First-principles data

Q: What does r2SCAN meta-GGA give for Ti_i migration in HfC (Fm-3m, cubic)?
A: The titanium Bader net charge in the minimum-energy state is 1.24 e, the magnetic moment of the titanium atom in the minimum-energy configuration is 0 μB, the relaxation volume in the lowest-energy state is 22.0 Å^3, the shortest Ti–C interatomic distance in the most stable configuration is 1.99 Å and the shortest Ti–Hf interatomic distance in the most stable configuration is 2.40 Å.

Task: estimate the r2SCAN on r2SCAN+rVV10 geometries result for a surface Ti atom (bonded to H and 9 Ti, and to O of the adsorbate; 0.1 Å above the adsorbate-free surface's top heavy atom; one of 2 alike) beside reacted iPrOH (split into C3H7O (on Ti) and H (on Ti)) on pristine titanium (0001) substrate (adsorbate coverage of 0.84 per nm²) (remark: other products may be lower).
Answer: ground-state Bader charge of Ti 0.52 e and Ti Bader charge (core-hole state, incl. hole charge) -0.18 e

Task: estimate the r2SCAN meta-GGA result for an added Ti atom (bonded to 4 O at 1.77 to 1.89 Å; 2.6 Å into the amorphous SiO2 from the electrode's outer plane) at Ti on Si's site (2.6 Å into the amorphous SiO2 from the electrode's outer plane) in a stack of sandwich of non-crystalline SiO2 between ruthenium (0001) slabs enriched in oxygen by 1.1 atoms per nm² (remark: one small model of the interface).
Answer: ground-state Bader charge of Ti 2.24 e and number of electrons gained by the core-ionized atom in bands within ~1 eV of EF 0.66